DFT results

formula, space group, method, result
LaIn2BiTe3S, Pm, r2SCAN, mean distance from Te to its 6 nearest neighbours 3.381 Å; mean distance from S to its 6 nearest neighbours 3.058 Å
Pb3STeSe, C2/m, HSE06, mean distance from Te to its 6 nearest neighbours 3.194 Å; mean distance from Se to its 6 nearest neighbours 3.122 Å
Na2AcYTe4, P2/m, r2SCAN, mean distance from Te to its 6 nearest neighbours 3.259 Å
Hf3Te2SeH3I3, Cm, HSE06+D3, mean distance from Te to its 6 nearest neighbours 2.888 Å; mean distance from Se to its 6 nearest neighbours 2.709 Å
SrCaSn2Te2S2, P2/m, r2SCAN, mean distance from Te to its 6 nearest neighbours 3.116 Å; mean distance from S to its 6 nearest neighbours 3.116 Å
SrCa2PbTe2Se2, P2/m, r2SCAN, mean distance from Te to its 6 nearest neighbours 3.161 Å; mean distance from Se to its 6 nearest neighbours 3.161 Å